Computed values

| Formula | Symmetry | System | Theory | Remark | Result |
|---|---|---|---|---|---|
| amorphous Ga-Zn oxide (Ga:Zn = 1:1) | - | O atom (bonded to 2 Ga and 2 Zn; to 1 Ga and 3 Zn without the defect; 3.33 Å from the defect) at interstitial H (charge +1; as a hydroxyl; nearest metals Zn at 2.5 Å, Ga at 2.5 Å, Ga at 2.5 Å, Ga at 2.6 Å and Zn at 2.8 Å) | HSE06 on r2SCAN geometries | such values missed their lab check; a learned potential made the glass; includes a lasting rearrangement of the glass | C_Q(¹⁷O) 3.05 MHz |
| ZnTe (F-43m) at a substitutional N doping level of 2.8×10²⁰ cm⁻³ (Te-site dopant fraction x = 1.56%) | - | periodic array of neutral dopants, at the undoped r2SCAN+rVV10 lattice, no spin-orbit coupling | LAK on r2SCAN geometries | not checked against measurements | VBM position above EF 0.095 eV |
| amorphous In-Ga-Zn oxide (In:Ga:Zn = 3:1:1) | - | O atom (bonded to 4 In; 3.00 Å from the defect) at an O vacancy (charge +2; the missing O was bonded to 4 In; nearest metals In at 2.2 Å, In at 2.4 Å, In at 2.5 Å, In at 2.8 Å and Zn at 3.3 Å) | r2SCAN | not checked against measurements; a learned potential made the glass; includes a lasting rearrangement of the glass; without the cell's charged background, about 0.2 eV higher per unit of positive charge; with the core hole its sign may differ | O 1s binding energy shift in the initial-state approximation, relative to the O mean in the pristine film -0.04 eV; O 1s BE shift (initial state only, same atom, defective minus pristine) -0.07 eV |
| amorphous In-Ga-Zn-O (In:Ga:Zn = 1:3:2) | - | O atom (of a hydroxyl; neighbours Ga at 1.91 Å (which has 4 O), Ga at 1.94 Å (5 O); H at 0.997 Å; 1.0 Å from the defect) at interstitial H (charge +1; as a hydroxyl; nearest metals Ga at 2.4 Å, Ga at 2.5 Å, Ga at 2.5 Å, Zn at 2.6 Å and In at 3.1 Å), 1 eV broadening, energy scale calibrated to ZnO's measured peak | LAK with a full core hole on r2SCAN geometries | such values missed their lab check; a learned potential made the glass | rising-edge energy at 0.25 Mb in the O K-edge absorption spectrum 534.32 eV; normalized first moment of the O K-edge XAS spectrum over 528–548 eV 539.86 eV; photon energy hν of the single maximum in the O K-edge photoabsorption cross-section 539.6 eV |
| a-In-Ga-O (cation ratio In:Ga = 1:5) | - | O atom (bonded to 1 In and 2 Ga; 3.09 Å from the defect) at an O vacancy holding one H (charge -1; as H on metal; the missing O was bonded to 1 In and 2 Ga; nearest metals In at 1.8 Å, Ga at 2.0 Å, Ga at 2.2 Å, Ga at 3.3 Å and Ga at 3.5 Å) | LAK on r2SCAN geometries | such values missed their lab check; a learned potential made the glass; metals trap two of the electrons, and in HSE06 such forms are almost never as stable as charge +1 | C_Q(¹⁷O) 3.92 MHz |
| bixbyite In2O3 | Ia-3 | Al on In's site next to Al on In's site, charge +1, spin 1/2, on the In site with 6 O at a mean 2.18 Å and the In site with 6 O at a mean 2.19 Å, about C1 symmetry, nucleus: In with 6 O at 2.11 to 2.34 Å, 2.34 Å from the atom with the most spin | PBEsol on HSE06 geometries | - | CQ(¹¹⁵In) 189 MHz; spin density integrated over the atom's Voronoi cell -0.003 electrons |
| a-In-Zn-O (cation ratio In:Zn = 1:2) | - | O atom (bonded to 3 In and 1 Zn; 3.71 Å from the defect) at interstitial H (charge +1; as a hydroxyl; nearest metals Zn at 2.4 Å, Zn at 2.4 Å, Zn at 2.5 Å, Zn at 2.6 Å and In at 2.8 Å) | LAK on r2SCAN geometries | such values missed their lab check; a learned potential made the glass | C_Q(¹⁷O) -2.02 MHz |
| amorphous Al2O3 on an amorphous In3GaZn2O8 substrate | - | O atom (bonded to 1 Zn at 1.92 Å and 2 In at 2.03 to 2.12 Å; 2.9 Å from the defect's centre; 5.9 Å into the amorphous In3GaZn2O8 from the interface) at an O vacancy with added N (charge +1; 7.0 Å into the amorphous In3GaZn2O8 from the interface) in a stack | r2SCAN ΔSCF on HSE06 geometries | atoms' shifts narrowly missed their lab check; one small model of the interface; includes a wider rearrangement of the stack | O 1s BE shift (reference: mean peak position inside the amorphous In3GaZn2O8, defect absent) -0.17 eV |
| stibnite Sb2S3 | Pnma | fluorine interstitial | r2SCAN+rVV10 | - | shortest F–Sb bond length, q = +1 2.01 Å |
| 4H-SiC(000-1), with one H on each top C atom, after adsorbing 2.0 HF per nm² | - | 0.98 nm² cell | r2SCAN+rVV10 | a rebuilt layer, which a real surface needn't reach; from a provisional projection; on the hexagonally stacked one of this polytype's two terraces | average ICOHP of the H-C bonds for added H coordinated to 1 C -8.96 eV; mean hydrogen–carbon bond order (ICOBI) for added hydrogen bound to 1 C 0.88 |
| gas-phase formation of Hf(CH3S)F3 and HF from HfF4 and CH3SH by protonolysis | - | - | CCSD(T)//ωB97X-D3(BJ) | the same calculation in ωB97M-V missed its lab check on transition metals' reaction enthalpies | ΔHr(T = 298 K) 91.0 kJ/mol |
| Li-doped, O-deficient tetragonal Hf0.5Zr0.5O2 (P42/nmc) with Li on 6.25% of cation sites and compensating vacancies on 4.69% of O sites | - | stress-free, one quasi-random Hf15Zr15Li2O61 cell | r2SCAN | the same calculation in r2SCAN+rVV10 missed its lab check; the tetragonal cell is distorted, and is tetragonal only on average; the cell is held, and may deform if free; nearer to cubic than to tetragonal | mean static dielectric constant at fixed strain 28.1; lowest principal static dielectric constant at constant strain 24.5; middle principal static relative permittivity at fixed strain 28.9; largest eigenvalue of the static dielectric tensor at fixed strain 30.9 |
| SiH3N(CH3)2(a) → N(CH3)2(a) + SiH3(a) on Si-terminated NbSi2(10-12) with 7.8 adsorbed CH3 per nm² | - | 1.53 nm² cell | harmonic transition-state theory on rev-vdW-DF2 | this method missed its lab check on clean surfaces' barriers; the saddle has no imaginary mode on a rigid slab; the surface itself rearranges; the layer rearranges into a higher form than its reference, and a lower one may exist; may include a further rebuilding of the surface; may be too fast, as any rise to the separated fragments isn't counted | log10 of the reactive sticking coefficient at 300 °C, neglecting site blocking by the layer -16.7 |
| SiH3N(CH3)2* dissociation to SiH2N(CH3)2* and H* on C6H6-precovered (1.7 nm⁻²), Si-terminated C54-TiSi2(111) | - | 1.82 nm² cell | optB88-vdW//rev-vdW-DF2 | the same calculation in rev-vdW-DF2 missed its lab check on clean surfaces' barriers; any barrier to entering the layer is left out | apparent activation energy relative to the gas-phase reactant -0.99 eV |
| ScAl | Pm-3m | Pd on Al's site, rich limits set by the pure elements or spontaneous vacancies, ignoring other compounds | RPBE on r2SCAN geometries | not checked against measurements | solution energy of Pd under Sc-rich conditions, relative to bulk Pd -1.56 eV; solution energy of Pd under Al-rich conditions, relative to bulk Pd -0.70 eV |
| aqueous-phase [WO(C7H4O3)(OH)2(H2O)] | - | distorted octahedral, singlet, ligand bound by 1 carboxyl O and 1 phenolic O; ligand, in any protonation state: salicylate | ωB97M-V/SMD//B3LYP-D4 with no outer waters | - | ε_HOMO -8.890 eV; lowest unoccupied MO energy (orbital may be spatially diffuse) -0.205 eV; implicit-solvent free energy of solvation -150.5 kJ/mol; magnitude of the dipole moment 13.85 D |
| BCl3 adsorption complex on clean Ni(100) | - | coverage 1.04 per nm², intact | rev-vdW-DF2 | the same calculation in r2SCAN+rVV10 missed its lab check; at best metastable, as a reacted form is lower in r2SCAN+rVV10 | adsorption energy, defined as E(adsorbate/surface) − E(surface) − E(free adsorbate) -1.54 eV |
| pristine Co(0001) | - | surface Co atom (bonded to 9 Co, and to C and O of the adsorbate; level with the adsorbate-free surface's top heavy atom) beside intact adsorbed CF3COOH, coverage 1.19 per nm² | RPBE ΔSCF on r2SCAN+rVV10 geometries | its lab check passed, but had no case like this; its calibration, in a metal, may not carry over; about the mean of a spin-split line | Co 2p3/2 core-level binding energy relative to EF (calibrated against one experimental peak) 778.30 eV |
| hydroxylated (-111) surface of monoclinic ZrO2 with 4.5 bridging OH groups per nm² | - | surface O atom (bonded to 3 Zr, and to Si of the adsorbate; 0.8 Å below the adsorbate-free surface's top heavy atom) beside intact adsorbed SiHCl3, coverage 0.75 per nm² | r2SCAN+rVV10 | at best metastable, as a reacted form is lower; a bond of the surface opens | smallest bonded O–Zr distance 2.29 Å; largest bonded O–Zr distance 2.34 Å; length of the O-Si bond to the adsorbed species 1.77 Å |
| missing oxygen atom with 2 added hydrogen atoms near the interface of Al2O3 with the cation-terminated In0.5Ga0.5As(001) substrate | - | 0.1 Å into the In0.5Ga0.5As from interface 1, the upper cation-terminated (001) face of In0.5Ga0.5As against Al2O3 | HSE06 | one site in one model; one charge is only metastable; the passivant doesn't stay bonded at the defect; this method missed its lab check | E(+4/+2) − EV, with EV of In0.5Ga0.5As -0.91 eV; E(+3/+2) − EV, with EV of In0.5Ga0.5As -2.04 eV |
| a-In-Ga-O (cation ratio In:Ga = 1:2) | - | O atom (bonded to 3 Ga; 3.43 Å from the defect) at an O vacancy holding one H (charge +1; as H on metal; the missing O was bonded to 3 Ga; nearest metals Ga at 1.6 Å, Ga at 2.8 Å, Ga at 2.9 Å, In at 3.1 Å and Ga at 3.5 Å) | LAK on r2SCAN geometries | such values missed their lab check; a learned potential made the glass | C_Q(¹⁷O) 5.03 MHz |
| diamond cubic Si | Fd-3m | Bi on Si's site next to Te on Si's site, net spin 0 μB at charge +1 and 1 μB at charge 0 | DD-r2SCAN | it has rearranged away from the named sites; such barriers missed their lab check, and real ones can be far lower | Marcus barrier height for electron trapping at the defect with charge +1 0.09 eV |
| bare Ir(111) surface | - | band of the Mo-O stretch of O bonded to Ir and Mo (one mode per cell) at the reacting site after the step MoO2Cl2 → MoOCl2* + O*, 1.0 nm² cell | PBEsol | the product may have lower forms | mean internuclear distance r of the bonds taking part in the stretch 1.748 Å |
| rutile GeO2 (P42/mnm) with a 4.17% Ta fraction on the Ge sublattice (1.5×10²¹ cm⁻³) | - | periodic array of neutral dopants, at the undoped r2SCAN lattice, no spin-orbit coupling | r2SCAN | not checked against measurements; dopant states pin the Fermi level, so the carrier count is an estimate | ΔEV on doping (host-core aligned) -0.034 eV; unfolded spectral weight of the valence band maximum 99 %; percentage contribution of tantalum to the valence band maximum (VBM) 0.0 %; VB edge exchange splitting (minority spin minus majority spin) 0.000 eV; shift of the conduction band minimum on doping, referenced to the host atomic cores 0.178 eV; band-unfolding weight of the CBM state 93 % |
| HBr adsorbed on AlN(10-10) with one OH on each top Al and one H on each top N | - | coverage 1.08 per nm², reacted: split into Br (unbound) and H (on O), 1 Br-H bond opened | rev-vdW-DF2//r2SCAN+rVV10 | not checked against measurements; the surface is metastable, as it has a lower form; other products may be lower | reactive adsorption energy from the gas (negative if exothermic) -0.80 eV |
| CH3CHCH2 adsorbed on the AlCl-precovered (6.6 nm⁻²), Al/Co-terminated CoAl(110) surface | - | 0.91 nm² cell | rev-vdW-DF2 | this method missed its lab check on clean surfaces | energy of adsorption (negative = exothermic) -0.50 eV; coverage-induced change in adsorption energy from the clean surface (positive if weaker) 0.89 eV |
| Cl elimination from adsorbed SiH2Cl2 to adsorbed SiH2Cl on Si-terminated CoSi2(111) already carrying 9.0 Cl/nm² | - | 1.12 nm² cell | r2SCAN+rVV10//rev-vdW-DF2 | the same calculation in rev-vdW-DF2 missed its lab check on clean surfaces' barriers; the surface itself rearranges; the barrier may be too high, as the path starts above the reactants' lowest state; may include a further rebuilding of the surface | ETS − EIS, with the adsorbed reactant as initial state 3.30 eV |
| organosilica glass (SiCOH) with Si:CH3 = 3:1 (model composition Si30C10O55H30) | - | reaction Si-O + HBr → Si-Br + H-O of one molecule with one Si-O bond, at one 1.65 Å bond picked for a low transition state, with the attacked Si bonded to 3 O and 1 C, and the leaving O to 2 Si at an angle of 122° to the bond | rev-vdW-DF2 on r2SCAN+rVV10 geometries | not checked against measurements; the glass is a bond-switching model | pre-reaction complex (PRC) formation energy from the free gas molecule and the empty glass host -0.47 eV |
| α-cristobalite SiO2(101) with 4.9 single silanols per nm² | - | band of the O-H stretch of weakly hydrogen-bonded OH bonded to Si (the higher in wavenumber of 2 such; 2 modes per cell) at the reacting site after the step O-MoOCl3* + H → O-MoOCl2* + HCl (earlier: MoOCl4 binds at O-H and loses Cl as HCl), 1.6 nm² cell | r2SCAN+rVV10 | such values missed their lab check in r2SCAN+rVV10; the product may have lower forms | harmonic wave number of the lowest-energy mode in the band 3737 cm^-1; max. harmonic freq. in the band 3769 cm^-1 |
| amorphous Ga-Zn oxide (Ga:Zn = 5:1) | - | Ga atom (bonded to 5 O; to 4 O without the defect; 2.59 Å from the defect) at interstitial H (charge -1; as a hydroxyl; nearest metals Ga at 2.4 Å, Ga at 2.6 Å, Zn at 2.6 Å, Ga at 2.7 Å and Zn at 2.9 Å) | HSE06 on r2SCAN geometries | such values missed their lab check; a learned potential made the glass; metals trap two of the electrons; includes a lasting rearrangement of the glass | ⁷¹Ga quadrupolar coupling constant C_Q 27.3 MHz |
| α-AlF3, (11-20) surface | - | ligand transfer F* + Hacac → acac* + HF, which hands acac to a top Al atom (originally bonded to 5 F), 1.39 nm² cell | RPBE//r2SCAN+rVV10 | not checked against measurements; the product has a lower form | reaction energy from the separated reactants to the separated products -0.03 eV; E_des(product) 0.86 eV |
| β-Si3N4(0001) with 6.0 NH2 and 6.0 NH per nm² | - | etch step (*N)2(*NH)SiBr + HF(g) + H2O(g) → (*N)2(*NH)SiF + HBr(g) + H2O(g) (HF replacing Br, with H2O as the proton's relay), 1.50 nm² cell | HSE06-D3(BJ)//r2SCAN+rVV10 with a ωB97M-V cluster correction | r2SCAN+rVV10 missed its lab check on barriers; a higher saddle may lie on the way; the saddle covers only part of the step | E(TS) − E(separated reactants) 0.54 eV |